Simulation summary

isolated W adatom at the A-type step (square microfacet) of Re(0001); r²SCAN+rVV10; nearest-neighbor Re distance at the step foot 2.48 Å; Bader partial charge at the base of the step 0.26 e; magnitude of the Hirshfeld-partitioned spin moment at the step foot 0.00 Bohr magnetons